Calculations on rhombohedral C1 Hf2 N1 Zr1 (space group R3m) with vdW-DF-cx yield a calculated energy gap of 0.00 eV. Calculations on YInGaAlP4 (space group Pm) with DFT (LDA) yield a calculated energy gap of 0.88 eV. With B1WC, we obtain for KAlSbH (space group R3m) a calculated energy gap of 2.56 eV. With PBEsol+D3(BJ), we obtain for tetragonal Al5 As3 P2 (space group I4̄m2) (cell parameters taken from Ga₅P₂As₃) a calculated energy gap of 1.32 eV. With DFT (PBEsol), we obtain for tetragonal Cu1 Ru2 Y3 (space group P4/mmm) a calculated energy gap of 0.00 eV. With DD-RSH-CAM, we obtain for MgSnAsP (space group I212121) a calculated energy gap of 1.67 eV. With B1WC, we obtain for monoclinic Al1 Ga3 N2 P2 (space group Cm) (under uniaxial strain of -0.75% in the [010] direction) a calculated energy gap of 0.89 eV. Calculations on tetragonal aluminum arsenate (space group I4̄) (+3% biaxial strain parallel to (001)) with GLLB-SC yield a calculated energy gap of 8.08 eV.